Computed values

Na2TeI6 (space group P-31m) was studied in DD-RSH-CAM, where its calculated direct band gap equals 3.313 eV. Rb2NaLiSe2 (space group P-4m2) was studied in WC, where its calculated direct band gap equals 2.257 eV. RbTlTe (space group R3m) was studied in vdW-DF-C09, where its calculated direct band gap equals 1.785 eV. Zn3MgCsAs3 (space group Pmm2) was studied in DFT-r2SCAN, where its calculated direct band gap equals 0.605 eV. BiInSe2 (space group R3m) was studied in DFT-HSE06, where its calculated direct band gap equals 0.852 eV. Ca3SeC3 (space group Cmmm) (uniaxial strain ∥ [010]: +0.5%) was studied in DSH, where its calculated direct band gap equals 1.542 eV. Within DFT-HSE06, AlInCaS4 (space group Cmcm) is found to have a calculated direct band gap of 2.550 eV. Within DFT-HSE06, ordered Ga0.5Al0.5N (space group R3m) (uniaxial [11-20] strain of +1%, laterally clamped) is found to have a calculated direct band gap of 3.920 eV. Within TASK, ordered ZnSe0.5Te0.5 (space group Pmn21) is found to have a calculated direct band gap of 2.334 eV. In experiments on ZnSe0.5Te0.5 (alloy, F-43m), the band gap is 2.3 eV. Within DFT (LDA), AlLiK2H6 (space group Fm-3m) ((001)-plane biaxial strain: -0.8%) is found to have a calculated direct band gap of 2.689 eV. Within DD-RSH-CAM, Sn2BaTe3 (space group P-3m1) is found to have a calculated direct band gap of 1.053 eV. Within SOGGA, InGaAlBSb4 (space group I-4) is found to have a calculated direct band gap of 0.384 eV. RbTlCuAuI4 (space group C2) (+1% uniaxial strain along [100], other dimensions held) was studied in HSE12s, where its calculated direct band gap equals 3.812 eV, its E_strain equals 0.222 meV atom⁻¹ and its tension-positive uniaxial stress equals 0.177 GPa. Within DFT-r2SCAN, MoSnO4 (space group P213) (+3% biaxial strain in the (001) plane) is found to have a calculated direct band gap of 3.270 eV. Within M06-SX, AlBN2 (space group R3m) (at 6 GPa) is found to have a calculated direct band gap of 5.537 eV. Zn3BeS4 (space group I-42m) was studied in M06, where its calculated direct band gap equals 4.571 eV.